Simulation summary

DFT-r2SCAN predicts that ilmenite-type zinc metatitanate has a static permittivity of 24.4. Experimentally, it has a static permittivity of 21 (ilmenite, ceramic, microwave, about 10 GHz).